Simulation summary

[rSCAN] trigonal Zn2Al (P-3m1, no. 164) (remark: doubtful: the k-mesh, or the interpolation on it, may be too coarse): mean density of states in a window of roughly ±0.2 eV centred on EF = 0.212 states/eV per atom